DFT results

With DFT-PBE, we obtain for calcite-type MnCO3 an electron effective mass m* of 1.70 m_0.
With PET-OMat-S (machine-learned potential), we obtain for Bi2RuFeO6 (bismuth ruthenium iron oxide) in R3, no. 146 (remark: without LO-TO splitting) a highest-frequency Γ mode without LO–TO splitting of 607 cm-1.
Calculations on a sheet of CoCl2 (cobalt chloride) (in-plane uniaxial ε = +2%, ⊥ shortest lattice translation) with DFT (r2SCAN) yield an electron affinity χ of 5.43 eV.
Calculations on rutile-type RuO2 (uniaxial strain ∥ [001]: -1%) with GFN1-xTB (tight binding) (remark: without LO-TO splitting) yield a highest-frequency Γ mode without LO–TO splitting of 527 cm-1. Experimentally, unstrained RuO2 (rutile, P42/mnm) has a highest zone-centre phonon of 716 cm⁻¹ (single crystal, B2g, highest of Raman-active modes only, Raman scattering).